According to r2SCAN, the Sb_Ca defect in K₂CaHfSe₄ [#10] (1 in 4) has a unit-cell edge length a of 7.188 angstrom, a unit-cell parameter b of 4.060 angstrom, a unit-cell edge length c of 7.914 angstrom, an average nearest-neighbor distance at the 6-coordinate dopant site of 2.859 angstrom and a volume change per atom of -0.553 %.

According to PBEsol, the Ni_Pt defect (site 3 of 3) in Pt₅P₂ [#15] (10% Ni) has a density of electronic states g(E) within roughly 0.4 eV on either side of the Fermi level of 0.450 states/eV per atom.

At the HSE06@PBE level, a HgZn₂Te₃(112̄0) slab [#156] (8.8 Å film) shows a calculated smallest valence-to-conduction band gap at the same k-point of 1.973 eV.

At the LDA level, YNbN₂ [#194] shows a calculated band gap of 0.00 eV.

At the PBEsol level, the Al_Ni defect in MgNiSi [#129] (1 in 8) (remark: doubtful) shows an energy of substitution of 0.89 eV.

According to PBEsol, P substituting for N (site 4 of 6) in TiTa3W2N6 [P3m1] (16.7% P) has a density of electronic states g(E) within roughly 0.4 eV on either side of the Fermi level of 0.388 states/eV per atom, a spin polarization around the Fermi energy of -1.71 %, a net magnetic moment of the simulation cell (spin only) of 0.130 Bohr magnetons and a highest spin moment of any atom of 0.060 Bohr magnetons.

At the MACE-MPA-0 (machine-learned potential) level, La5SiTe4 [I4/m] shows an elastic constant C44 of 15.79 GPa, a polycrystalline Poisson's ratio ν (Hill average) of 0.275, a vL (polycrystal) of 3.791 km/s, a transverse wave speed cT in a polycrystalline solid of 2.112 km/s and a Debye temperature from elastic wave velocities of 217.3 K.

At the PBEsol level, the Siᵢ⁰ defect in ZrPt₂Si₂ [#129] (40-atom cell) shows a largest host-atom relaxation distance of 1.518 angstrom.

At the HSE06 level, a CuS₂(112̄0) slab [#166] (12.7 Å film) shows a work function of 5.38 eV.

According to r2SCAN+SOC, a NbAu₄Ag(110) slab [#123] (4.1 Å film) has a work function of 4.69 eV.

At the PBEsol level, the Fe_Pt defect (site 2 of 5) in CrPt₁₂Pd₃ [#123] (4.17% Fe) shows a spin polarization around the Fermi energy of 10.28 %, a net magnetic moment of the simulation cell (spin only) of 9.241 Bohr magnetons and a highest spin moment of any atom of 3.318 Bohr magnetons.

At the r2SCAN-L level, a two-dimensional (2D) nanosheet of Ga₄Se₃S [#12] (2 layers) shows a conduction-band effective mass of 0.22 m_e.

At the r2SCAN level, a (110) film of V2Mo (about 11 Å thick, with Si for the outermost V) shows a density of electronic states g(E) within roughly 0.2 eV on either side of the Fermi level of 0.687 states/eV per atom.

At the r2SCAN-L level, a neutral C interstitial in Ta2Mo3CrC6 [P3m1] (48-atom cell, from the pure elements) (remark: doubtful: it includes the strain energy of another functional's geometry) shows a defect formation energy of 0.47 eV.

According to r2SCAN, the Sn_In defect in Mg₄Pt₂InAl [#187] (1 in 4) (remark: doubtful) has a density of electronic states g(E) within roughly 0.4 eV on either side of the Fermi level of 0.248 states/eV per atom.

At the r2SCAN level, MgIr₂O₆ [#136] shows an enthalpy of formation of -1.34 eV/atom.